First-principles data

r²SCAN+rVV10 gives Tl4GeSiS6 (P1) an electron effective mass along a direction 14° from [01−1] of 0.29 mₑ, an electron effective mass along a direction 4° from [1−1−1] of 0.62 mₑ and an electron mass 5° off the a-axis of 1.2 mₑ.

DFT-r2SCAN predicts that Ta2Nb5Pd (I4/mmm) (remark: metallic, and in good metals electrons carry most of the heat) has a K/μ of 3.38, a speed of sound (longitudinal) of 4.92 km/s, a transverse acoustic velocity of 2.26 km/s, an average sound velocity of 2.55 km/s, a Debye temperature θD of 293 K and a minimum lattice contribution to the thermal conductivity of 0.78 W/m·K.